Relaxed structures from a DFT study of interstitial H near the interface of amorphous HfO2 on monolayer WS2

They can include metastable forms and reference structures, such as a clean host or a free molecule. Learned potentials proposed many of the starting structures, and made any amorphous part.

A periodic cell (H9Hf46O96S32W16, net moment 1 μB), relaxed in r2SCAN+rVV10:
199
Lattice="12.6808 0 0 0 10.9819 0 0 0 19.6542" pbc="T T T"
S 1.391 1.392 1.538
S 7.671 1.415 1.461
S 6.122 4.137 1.537
S 9.319 4.114 1.519
S 12.491 4.116 1.533
S 10.906 6.848 1.477
S 1.402 6.873 1.529
S 7.714 6.887 1.504
S 2.993 9.645 1.538
S 12.526 9.624 1.491
S 6.139 9.651 1.546
S 9.341 9.661 1.529
S 4.538 1.403 1.557
S 10.892 1.377 1.559
S 2.966 4.134 1.61
S 4.537 6.911 1.569
W 10.962 8.671 3.039
W 12.511 0.437 3.086
W 2.956 0.484 3.119
W 6.152 0.504 3.105
W 9.197 0.541 3.078
W 1.37 3.205 3.132
W 4.564 3.222 3.133
W 7.715 3.21 3.078
W 10.897 3.225 3.101
W 2.973 5.982 3.128
W 6.143 5.977 3.093
W 9.306 5.964 3.056
W 12.48 5.96 3.08
W 1.402 8.706 3.081
W 4.568 8.735 3.117
W 7.729 8.716 3.069
S 10.86 1.361 4.641
S 9.303 4.148 4.645
S 7.743 6.895 4.633
S 10.88 6.869 4.616
S 9.35 9.618 4.57
S 12.503 9.592 4.624
S 1.353 1.367 4.674
S 4.554 1.388 4.686
S 7.687 1.431 4.708
S 2.975 4.143 4.696
S 12.467 4.15 4.669
S 6.163 4.154 4.663
S 1.379 6.884 4.666
S 4.578 6.897 4.673
S 2.97 9.623 4.673
S 6.171 9.637 4.671
H 8.99 10.099 6.668
H 11.326 7.409 6.918
O 2.45 2.003 7.239
H 8.972 3.397 7.152
O 11.897 10.648 7.309
O 12.041 2.568 7.369
H 6.275 5.423 7.403
O 12.158 7.487 7.404
O 9.132 10.754 7.364
Hf 10.706 1.179 7.514
O 1.559 4.742 7.636
O 6.657 6.303 7.561
O 3.604 6.624 7.586
O 5.308 3.868 7.764
O 8.909 2.829 7.941
O 4.288 9.753 7.859
O 1.897 9.735 8.014
Hf 3.577 4.736 8.221
Hf 3.074 0.483 8.328
O 5.139 1.076 8.265
Hf 1.031 2.828 8.353
O 11.04 4.945 8.411
Hf 12.644 9.27 8.446
O 7.53 8.96 8.497
Hf 6.556 2.587 8.644
Hf 0.103 5.816 8.591
Hf 3.256 8.168 8.69
Hf 5.957 10.201 8.859
O 1.296 7.477 9.125
O 7.472 0.677 9.254
O 1.023 1.095 9.323
Hf 7.164 7.03 9.268
O 10.428 0.729 9.431
O 9.088 6.409 9.421
O 10.68 8.833 9.429
Hf 9.079 10.05 9.402
O 3.004 3.19 9.547
O 7.424 4.412 9.565
Hf 9.563 4.381 9.622
O 5.255 8.032 9.62
O 0.709 4.243 10.028
O 3.605 5.61 10.095
O 3.142 0.157 10.332
O 0.432 9.67 10.404
O 5.918 2.542 10.521
O 12.133 6.525 10.454
O 11.126 3.195 10.585
O 5.769 10.567 10.794
Hf 10.169 7.34 10.945
O 3.043 8.258 10.859
O 8.415 8.529 10.859
O 8.545 2.668 11.005
O 6.503 6.234 11.12
Hf 1.137 0.501 11.214
Hf 0.858 7.881 11.224
Hf 10.289 1.569 11.307
Hf 2.748 4.045 11.341
O 8.853 10.924 11.317
Hf 7.083 1.073 11.416
O 10.199 5.322 11.411
Hf 4.591 6.862 11.374
Hf 6.785 4.174 11.546
Hf 12.139 4.686 11.656
Hf 4.005 10.123 11.836
O 1.445 5.582 11.985
O 1.729 2.32 12.09
O 11.593 8.248 12.142
O 12.007 0.761 12.214
O 4.797 4.439 12.201
O 5.266 8.572 12.476
O 2.064 10.27 12.536
Hf 8.225 9.295 12.762
O 6.793 2.449 13.029
O 9.238 7.396 13.016
O 4.502 0.545 13.086
O 8.128 4.696 13.051
O 1.449 7.935 13.102
O 7.123 10.893 13.186
O 9.766 1.714 13.295
O 3.725 6.62 13.268
O 12.264 3.605 13.383
O 9.913 9.845 13.539
O 2.724 4.076 13.626
O 12.145 6.185 13.71
Hf 1.738 6.119 14.031
Hf 11.134 0.388 14.147
Hf 1.307 2.634 14.142
Hf 11.014 7.975 14.072
O 5.976 6.006 14.247
Hf 8.489 3.026 14.275
Hf 5.867 0.867 14.439
Hf 4.574 4.525 14.418
Hf 8.025 6.293 14.422
Hf 5.049 7.851 14.354
O 7.191 8.332 14.447
Hf 1.573 9.502 14.419
O 12.218 9.626 14.565
O 1.722 0.606 14.697
O 3.515 9.104 14.88
O 4.771 2.528 15.073
Hf 11.509 4.796 15.191
O 9.97 6.202 15.183
O 0.884 4.581 15.322
O 12.428 1.794 15.365
O 1.327 7.565 15.445
O 7.502 1.783 15.528
O 10.141 3.281 15.471
O 7.774 4.533 15.527
O 3.324 5.73 15.548
O 5.678 10.212 15.636
O 10.163 0.556 15.835
O 9.932 8.716 15.908
O 2.285 2.702 16.142
O 5.147 7.726 16.428
O 11.98 6.512 16.535
O 7.816 6.935 16.519
O 5.226 4.491 16.621
Hf 1.268 0.781 16.735
Hf 7.065 8.886 16.651
O 1.611 9.726 16.673
Hf 3.862 9.573 16.864
Hf 4.279 2.474 17.038
Hf 11.198 2.097 17.058
O 8.064 10.513 17.146
O 11.797 4.09 17.172
Hf 10.155 7.123 17.158
O 3.342 0.577 17.264
Hf 1.158 4.056 17.28
Hf 0.807 7.762 17.307
O 12.062 0.164 17.429
Hf 7.179 5.056 17.352
Hf 3.849 6.19 17.413
Hf 10.259 10.19 17.382
Hf 7.755 1.549 17.495
O 5.787 1.524 17.834
O 1.706 5.938 17.883
O 3.016 8.011 17.861
O 0.552 2.265 18.021
O 11.594 8.507 17.957
O 5.618 9.443 18.147
O 9.726 1.273 18.207
O 7.78 3.417 18.157
O 3.257 3.924 18.241
O 9.139 5.64 18.227
O 8.94 8.525 18.287
O 5.647 6.033 18.552
H 5.821 10.278 18.596
H 9.51 4.902 18.729
H 3.234 3.934 19.223
H 5.83 6.681 19.245
H 8.85 8.445 19.245

A periodic cell (H9Hf46O96S32W16, charge -1), relaxed in r2SCAN+rVV10:
199
Lattice="12.6808 0 0 0 10.9819 0 0 0 19.6542" pbc="T T T"
H 2.222 6.561 0.75
S 1.104 7.274 0.932
S 10.922 6.993 1.408
S 9.377 9.796 1.444
S 12.564 9.836 1.403
S 4.632 1.548 1.532
S 7.784 1.533 1.486
S 1.498 1.551 1.499
S 10.989 1.551 1.482
S 12.616 4.243 1.454
S 6.207 4.269 1.549
S 9.394 4.25 1.487
S 7.762 7.01 1.486
S 3.105 9.776 1.464
S 6.204 9.77 1.529
S 3.071 4.331 1.6
S 4.569 6.997 1.6
W 12.635 6.143 2.912
W 1.472 8.791 2.914
W 10.998 8.849 2.944
W 9.392 0.623 3.025
W 12.574 0.618 3.028
W 10.996 3.376 3.043
W 9.378 6.098 3.019
W 7.811 8.847 3.039
W 3.046 0.605 3.068
W 6.224 0.613 3.082
W 4.648 3.347 3.134
W 1.499 3.36 3.1
W 7.819 3.354 3.065
W 6.23 6.107 3.111
W 4.645 8.834 3.102
W 3.09 6.079 3.261
S 11.024 7.016 4.492
S 9.445 9.736 4.53
S 12.599 9.709 4.507
S 1.444 1.499 4.618
S 7.827 1.522 4.625
S 10.972 1.521 4.599
S 9.418 4.287 4.61
S 12.572 4.345 4.579
S 1.431 7.049 4.589
S 7.849 7.033 4.624
S 3 9.727 4.593
S 6.248 9.76 4.644
S 4.633 1.489 4.662
S 3.071 4.221 4.741
S 6.263 4.266 4.663
S 4.698 7.041 4.721
H 8.975 10.063 6.688
H 11.341 7.391 6.849
H 8.961 3.368 7.176
O 2.443 1.983 7.274
O 11.846 10.599 7.29
O 12.015 2.533 7.388
H 6.256 5.387 7.413
O 12.13 7.455 7.404
O 9.091 10.735 7.369
Hf 10.68 1.146 7.546
O 1.536 4.706 7.65
O 6.663 6.256 7.568
O 3.593 6.57 7.629
O 5.284 3.82 7.794
O 8.89 2.775 7.943
O 4.258 9.723 7.859
O 1.861 9.708 8.011
Hf 3.048 0.453 8.349
O 5.115 1.034 8.288
Hf 3.546 4.678 8.257
Hf 1.002 2.796 8.385
O 10.98 4.918 8.404
Hf 12.608 9.232 8.441
O 7.51 8.919 8.504
Hf 0.061 5.769 8.601
Hf 6.536 2.541 8.671
Hf 3.214 8.143 8.679
Hf 5.926 10.151 8.876
O 1.259 7.442 9.118
O 7.446 0.627 9.269
O 0.988 1.05 9.336
Hf 7.144 6.985 9.283
O 10.41 0.682 9.449
O 10.65 8.798 9.441
Hf 9.045 10.01 9.421
O 9.058 6.372 9.451
O 2.954 3.149 9.595
Hf 9.545 4.342 9.647
O 7.409 4.36 9.583
O 5.239 8.015 9.614
O 0.602 4.207 9.986
O 3.613 5.536 10.143
O 3.116 0.12 10.353
O 0.398 9.633 10.402
O 5.894 2.491 10.539
O 12.119 6.492 10.471
O 11.082 3.145 10.612
O 3.012 8.229 10.828
O 5.742 10.517 10.811
O 8.383 8.49 10.873
O 8.512 2.611 11.024
Hf 10.15 7.303 10.966
O 6.457 6.179 11.125
Hf 1.116 0.459 11.232
Hf 0.834 7.858 11.226
Hf 10.261 1.518 11.339
O 8.824 10.881 11.332
Hf 7.052 1.024 11.447
Hf 2.815 3.98 11.425
O 10.191 5.287 11.421
Hf 4.562 6.877 11.355
Hf 6.773 4.12 11.574
Hf 12.132 4.634 11.675
Hf 3.982 10.109 11.881
O 1.438 5.461 12.001
O 1.724 2.261 12.113
O 11.986 0.709 12.231
O 11.578 8.204 12.162
O 4.792 4.279 12.254
O 5.206 8.54 12.511
O 2.028 10.194 12.54
Hf 8.195 9.249 12.786
O 9.218 7.349 13.016
O 4.483 0.552 13.086
O 6.787 2.406 13.052
O 8.132 4.64 13.053
O 1.44 7.855 13.1
O 3.695 6.532 13.204
O 7.093 10.847 13.211
O 9.752 1.661 13.319
O 12.255 3.55 13.402
O 9.892 9.791 13.543
O 2.713 3.999 13.685
O 12.136 6.123 13.72
Hf 1.725 6.047 14.051
Hf 10.991 7.909 14.091
Hf 11.118 0.325 14.175
Hf 1.274 2.559 14.17
O 5.968 5.922 14.211
Hf 8.48 2.983 14.303
Hf 8.004 6.246 14.421
Hf 4.99 7.73 14.375
O 7.145 8.278 14.43
Hf 1.548 9.407 14.443
Hf 5.84 0.842 14.479
Hf 4.573 4.444 14.453
O 12.187 9.551 14.59
O 1.659 0.499 14.705
O 3.5 9.045 14.889
O 4.731 2.473 15.134
Hf 11.51 4.747 15.233
O 9.951 6.146 15.171
O 12.386 1.726 15.372
O 0.888 4.52 15.366
O 10.13 3.238 15.489
O 7.765 4.492 15.533
O 3.372 5.767 15.513
O 1.296 7.491 15.459
O 7.47 1.756 15.554
O 5.657 10.238 15.685
O 10.118 0.508 15.841
O 9.849 8.678 15.904
O 2.218 2.556 16.13
O 5.199 7.744 16.406
O 11.928 6.484 16.523
O 7.797 6.882 16.499
O 5.244 4.468 16.602
Hf 7.038 8.844 16.64
O 1.59 9.63 16.707
Hf 1.236 0.681 16.752
Hf 3.85 9.463 16.898
Hf 11.172 2.046 17.073
Hf 4.19 2.426 17.108
Hf 10.101 7.085 17.146
O 11.782 4.031 17.204
O 8.021 10.495 17.178
O 3.302 0.494 17.316
Hf 1.186 3.937 17.333
Hf 0.763 7.691 17.344
O 12.014 0.089 17.424
Hf 7.151 5.029 17.358
Hf 10.195 10.147 17.396
Hf 7.702 1.521 17.525
Hf 3.765 5.944 17.476
O 5.758 1.536 17.922
O 1.603 5.87 17.88
O 3.027 7.866 17.851
O 0.508 2.163 18.044
O 11.508 8.462 17.952
O 3.212 3.945 18.076
O 9.695 1.23 18.227
O 7.796 3.4 18.16
O 5.604 9.4 18.176
O 9.106 5.631 18.258
O 8.847 8.473 18.277
O 5.62 6.007 18.55
H 5.796 10.255 18.589
H 9.481 4.868 18.714
H 5.743 6.676 19.235
H 8.692 8.267 19.206

A periodic cell (H9Hf46O96S32W16, charge -1), relaxed in r2SCAN+rVV10:
199
Lattice="12.6808 0 0 0 10.9819 0 0 0 19.6542" pbc="T T T"
H 0.127 6.653 0.802
S 1.246 7.385 0.921
S 2.434 4.335 1.448
S 4.133 7.113 1.415
S 2.52 9.932 1.404
S 11.963 9.886 1.437
S 0.878 1.64 1.504
S 4.084 1.641 1.458
S 7.274 1.636 1.513
S 5.688 4.35 1.482
S 7.297 7.109 1.49
S 5.683 9.898 1.47
S 8.841 9.884 1.515
S 10.42 1.654 1.579
S 8.854 4.354 1.588
S 11.977 4.395 1.578
S 10.463 7.054 1.56
W 2.429 6.241 2.894
W 0.92 8.903 2.898
W 2.493 0.724 3.023
W 5.659 0.722 3.045
W 4.069 3.469 3.014
W 5.673 6.201 3.019
W 7.229 8.943 3.036
W 4.076 8.958 2.972
W 8.824 0.712 3.101
W 12.019 0.688 3.074
W 0.876 3.45 3.095
W 7.236 3.451 3.097
W 8.82 6.199 3.119
W 10.429 8.911 3.051
W 10.42 3.448 3.172
W 11.978 6.158 3.228
S 0.961 7.145 4.55
S 4.019 7.116 4.505
S 2.469 9.828 4.525
S 12.061 9.788 4.547
S 0.931 1.594 4.627
S 4.066 1.643 4.587
S 2.501 4.439 4.554
S 5.618 4.396 4.603
S 7.197 7.135 4.623
S 8.818 9.814 4.579
S 5.625 9.853 4.587
S 7.214 1.615 4.658
S 10.427 1.563 4.694
S 12.019 4.335 4.738
S 8.795 4.372 4.7
S 10.377 7.135 4.695
H 8.981 10.062 6.701
H 11.37 7.369 6.962
O 2.565 1.945 7.247
H 9.071 3.336 7.176
O 12.038 10.62 7.325
O 12.136 2.517 7.39
H 6.408 5.343 7.44
O 12.227 7.436 7.406
O 9.288 10.658 7.395
Hf 10.809 1.125 7.546
O 6.83 6.207 7.588
O 1.702 4.684 7.653
O 3.77 6.534 7.665
O 5.438 3.791 7.815
O 4.413 9.71 7.849
O 9.019 2.741 7.945
O 2.017 9.694 8.012
Hf 3.2 0.443 8.346
O 5.274 1.013 8.286
Hf 3.706 4.646 8.298
Hf 1.136 2.773 8.366
O 11.12 4.904 8.388
Hf 0.078 9.21 8.435
O 7.667 8.89 8.507
Hf 0.21 5.744 8.591
Hf 6.702 2.511 8.678
Hf 3.367 8.136 8.662
Hf 6.082 10.125 8.878
O 1.412 7.423 9.091
O 7.605 0.592 9.274
O 1.155 1.04 9.34
Hf 7.315 6.953 9.291
Hf 9.209 9.971 9.43
O 10.549 0.657 9.454
O 9.226 6.348 9.461
O 10.82 8.77 9.456
O 3.097 3.111 9.607
O 7.58 4.331 9.596
Hf 9.714 4.315 9.646
O 5.409 8.001 9.604
O 0.711 4.181 9.941
O 3.819 5.469 10.184
O 3.285 0.098 10.354
O 0.562 9.617 10.393
O 12.3 6.465 10.477
O 6.065 2.459 10.55
O 11.238 3.11 10.615
O 3.173 8.207 10.796
O 5.905 10.488 10.812
O 8.552 8.451 10.881
O 8.674 2.574 11.036
Hf 10.329 7.269 10.975
O 6.617 6.147 11.132
Hf 1.286 0.439 11.225
Hf 1.001 7.848 11.209
Hf 10.427 1.483 11.343
Hf 4.734 6.886 11.328
O 8.991 10.844 11.344
O 10.371 5.256 11.417
Hf 7.219 0.987 11.452
Hf 3.053 3.917 11.465
Hf 6.962 4.083 11.588
Hf 12.316 4.594 11.666
Hf 4.154 10.104 11.893
O 1.635 5.363 11.996
O 1.913 2.222 12.123
O 12.16 0.68 12.227
O 11.76 8.181 12.164
O 5.001 4.176 12.303
O 5.367 8.52 12.51
O 2.195 10.159 12.527
Hf 8.384 9.217 12.79
O 9.41 7.314 13.021
O 4.666 0.552 13.081
O 6.985 2.362 13.07
O 8.327 4.604 13.063
O 1.639 7.807 13.071
O 3.887 6.474 13.171
O 7.26 10.798 13.211
O 9.932 1.621 13.328
O 12.438 3.507 13.401
O 10.077 9.753 13.557
O 2.916 3.951 13.707
O 12.329 6.082 13.695
Hf 1.923 6 14.03
Hf 11.19 7.868 14.097
Hf 11.306 0.287 14.174
Hf 1.464 2.522 14.172
O 6.165 5.874 14.214
Hf 8.675 2.948 14.313
Hf 8.199 6.212 14.427
Hf 5.168 7.668 14.358
O 7.329 8.238 14.421
Hf 1.742 9.369 14.424
Hf 6.033 0.821 14.479
Hf 4.776 4.394 14.471
O 12.385 9.515 14.581
O 1.857 0.467 14.698
O 3.706 9.028 14.856
O 4.929 2.435 15.163
Hf 11.707 4.711 15.217
O 10.143 6.105 15.17
O 12.58 1.686 15.372
O 1.085 4.487 15.358
O 1.508 7.458 15.423
O 10.326 3.2 15.494
O 7.96 4.462 15.546
O 3.583 5.75 15.504
O 7.666 1.716 15.565
O 5.856 10.23 15.698
O 10.318 0.465 15.847
O 10.072 8.639 15.919
O 2.415 2.523 16.135
O 5.403 7.724 16.373
O 12.138 6.465 16.472
O 8.007 6.864 16.516
O 5.441 4.435 16.626
Hf 7.233 8.816 16.614
Hf 1.434 0.647 16.744
O 1.796 9.6 16.674
Hf 4.058 9.44 16.866
Hf 11.369 2.014 17.069
Hf 4.383 2.387 17.133
O 11.978 4.008 17.195
Hf 10.326 7.045 17.154
O 8.226 10.442 17.197
O 3.495 0.459 17.321
Hf 1.383 3.908 17.327
Hf 0.993 7.662 17.312
O 12.221 0.051 17.429
Hf 7.349 5 17.367
Hf 10.41 10.108 17.406
Hf 7.891 1.475 17.533
Hf 3.96 5.913 17.48
O 3.233 7.837 17.788
O 5.949 1.491 17.939
O 1.792 5.842 17.873
O 0.698 2.136 18.032
O 11.765 8.394 17.967
O 3.407 3.919 18.085
O 9.893 1.194 18.222
O 7.971 3.359 18.165
O 5.818 9.322 18.163
O 9.318 5.581 18.253
O 9.144 8.447 18.326
O 5.818 6.037 18.532
H 6.014 10.155 18.616
H 9.691 4.815 18.703
H 5.992 6.805 19.093
H 9.072 8.254 19.267

A periodic cell (H9Hf46O96S32W16, charge -1), relaxed in r2SCAN+rVV10:
199
Lattice="12.6808 0 0 0 10.9819 0 0 0 19.6542" pbc="T T T"
H 11.74 6.471 0.826
S 10.588 7.126 1.05
S 7.785 1.439 1.504
S 11.005 1.445 1.537
S 9.433 4.138 1.502
S 6.201 4.171 1.538
S 7.733 6.914 1.48
S 6.195 9.683 1.542
S 9.376 9.729 1.473
S 12.624 9.654 1.476
S 1.483 1.431 1.556
S 4.624 1.437 1.561
S 3.054 4.17 1.617
S 12.597 4.211 1.595
S 1.442 6.872 1.601
S 4.596 6.932 1.589
S 3.062 9.66 1.56
W 10.99 8.698 2.95
W 9.415 6.032 2.971
W 7.804 8.749 3.041
W 3.055 0.506 3.128
W 6.225 0.52 3.105
W 9.383 0.529 3.06
W 12.568 0.479 3.08
W 4.654 3.252 3.143
W 7.816 3.27 3.066
W 11.02 3.262 3.12
W 6.219 6.005 3.102
W 1.486 8.713 3.113
W 4.645 8.758 3.133
W 1.476 3.233 3.166
W 3.064 6.001 3.174
W 12.625 5.964 3.264
S 9.436 9.617 4.543
S 7.821 1.448 4.644
S 10.957 1.398 4.645
S 9.403 4.21 4.619
S 7.86 6.921 4.6
S 10.943 6.93 4.576
S 12.536 9.606 4.597
S 1.439 1.368 4.676
S 4.651 1.415 4.695
S 12.576 4.122 4.747
S 3.083 4.156 4.732
S 6.267 4.181 4.667
S 4.679 6.926 4.703
S 3.049 9.655 4.688
S 6.267 9.662 4.666
S 1.516 6.933 4.754
H 8.994 10.064 6.678
H 11.303 7.424 6.871
H 8.948 3.389 7.156
O 2.458 2.034 7.27
O 11.856 10.642 7.299
O 12.003 2.56 7.405
H 6.25 5.414 7.405
O 12.118 7.491 7.389
O 9.097 10.742 7.357
Hf 10.669 1.173 7.533
O 1.54 4.74 7.639
O 6.656 6.285 7.556
O 3.602 6.595 7.634
O 5.283 3.849 7.789
O 4.262 9.759 7.847
O 8.878 2.804 7.932
O 1.864 9.744 7.995
Hf 3.053 0.491 8.337
O 5.12 1.066 8.277
Hf 3.547 4.702 8.258
Hf 0.999 2.832 8.379
O 10.971 4.958 8.378
Hf 12.61 9.263 8.429
O 7.51 8.942 8.497
Hf 0.056 5.802 8.582
Hf 6.541 2.571 8.661
Hf 3.215 8.18 8.663
Hf 5.931 10.181 8.863
O 1.26 7.475 9.098
O 7.45 0.654 9.257
O 1.001 1.082 9.321
Hf 7.145 7.008 9.271
O 10.399 0.71 9.441
O 9.06 6.407 9.439
O 10.654 8.827 9.433
Hf 9.047 10.035 9.411
O 2.948 3.181 9.599
O 7.411 4.397 9.573
Hf 9.547 4.376 9.627
O 5.243 8.048 9.601
O 0.578 4.24 9.955
O 3.632 5.555 10.147
O 3.124 0.158 10.34
O 0.403 9.67 10.388
O 5.897 2.522 10.53
O 12.123 6.523 10.457
O 11.076 3.176 10.598
O 3.014 8.267 10.805
O 5.747 10.545 10.799
O 8.387 8.519 10.867
O 8.507 2.64 11.013
Hf 10.153 7.334 10.957
O 6.455 6.209 11.119
Hf 1.119 0.498 11.215
Hf 0.833 7.894 11.204
Hf 10.258 1.549 11.324
Hf 4.566 6.924 11.336
O 8.822 10.91 11.326
Hf 7.052 1.052 11.438
Hf 2.848 4.004 11.433
O 10.193 5.318 11.405
Hf 6.781 4.148 11.566
Hf 12.134 4.663 11.657
Hf 3.989 10.151 11.869
O 1.449 5.471 11.982
O 1.73 2.295 12.105
O 11.583 8.239 12.148
O 11.989 0.744 12.214
O 4.808 4.283 12.267
O 5.203 8.576 12.503
O 2.034 10.234 12.52
Hf 8.203 9.282 12.777
O 6.797 2.431 13.046
O 8.137 4.67 13.044
O 9.224 7.381 13.008
O 4.491 0.597 13.068
O 1.455 7.886 13.069
O 3.703 6.554 13.185
O 7.092 10.874 13.204
O 9.754 1.691 13.307
O 12.255 3.576 13.388
O 9.901 9.822 13.532
O 2.72 4.031 13.684
O 12.139 6.147 13.683
Hf 1.733 6.072 14.021
Hf 11.003 7.935 14.081
Hf 11.124 0.357 14.157
Hf 1.277 2.593 14.159
O 5.969 5.953 14.209
Hf 8.482 3.012 14.294
Hf 8.005 6.278 14.408
Hf 4.99 7.759 14.363
O 7.144 8.31 14.419
Hf 1.557 9.45 14.41
Hf 5.844 0.879 14.469
Hf 4.579 4.475 14.454
O 12.199 9.584 14.57
O 1.665 0.543 14.687
O 3.507 9.086 14.866
O 4.731 2.503 15.132
Hf 11.512 4.776 15.202
O 9.945 6.165 15.153
O 12.39 1.761 15.364
O 0.889 4.559 15.35
O 1.309 7.53 15.411
O 10.132 3.266 15.478
O 7.757 4.52 15.519
O 3.373 5.809 15.507
O 7.47 1.79 15.55
O 5.654 10.28 15.68
O 10.127 0.537 15.826
O 9.876 8.706 15.886
O 2.217 2.598 16.125
O 11.929 6.542 16.448
O 5.198 7.785 16.393
O 7.801 6.916 16.486
O 5.234 4.496 16.602
Hf 7.036 8.877 16.632
Hf 1.234 0.722 16.737
O 1.593 9.672 16.669
Hf 3.852 9.509 16.875
Hf 11.17 2.086 17.061
Hf 4.185 2.47 17.104
Hf 10.106 7.111 17.125
O 11.776 4.082 17.186
O 8.025 10.53 17.15
O 3.296 0.533 17.308
Hf 1.178 3.983 17.322
Hf 7.149 5.058 17.343
Hf 0.775 7.732 17.276
O 12.017 0.122 17.418
Hf 10.2 10.182 17.377
Hf 7.694 1.551 17.522
Hf 3.753 5.988 17.475
O 3.013 7.911 17.821
O 5.747 1.568 17.917
O 1.571 5.925 17.876
O 11.54 8.471 17.947
O 0.499 2.208 18.029
O 3.199 3.998 18.07
O 9.694 1.264 18.21
O 7.776 3.428 18.157
O 9.115 5.628 18.205
O 8.85 8.514 18.237
O 5.6 9.433 18.167
O 5.621 6.053 18.531
H 5.79 10.285 18.587
H 9.475 4.872 18.684
H 5.768 6.76 19.172
H 8.771 8.308 19.176
